Task: estimate the HISS result for monoclinic InNi3Sn3 in Cm, No. 8.
Answer: theoretical band gap 0.00 eV

Q: What does PET-OMat-S (machine-learned potential) give for γ′-Ni3Ti?
A: The lowest optical phonon at the zone centre (negative if imaginary) is 199.7 cm⁻¹.

Task: estimate the HSE result for orthorhombic Cu3Se4Tl2 in Fmmm, No. 69.
Answer: density of states within about 0.2 eV of the Fermi level 0.451 states/eV per atom

Task: estimate the HSE result for trigonal ordered MoS0.5SeTe0.5 in P3m1, No. 156 (+2% biaxial strain in the (0001) plane).
Answer: theoretical band gap 0.51 eV